First-principles data

CsCl-type HgLi, (1 1 0) surface plane, 11.5 Å thick layer | r2SCAN | average distance from each atom to its closest neighbor: 2.834 Å | slab thickness d between the centres of the outermost atoms: 9.582 Å | shortest interatomic distance: 2.789 Å
tetragonal CoFe₂Ni in #123, (1 1 0) surface plane, 5.4 Å thick layer | PBE | average distance from each atom to its closest neighbor: 2.458 Å | slab thickness d between the centres of the outermost atoms: 3.654 Å | shortest interatomic distance: 2.435 Å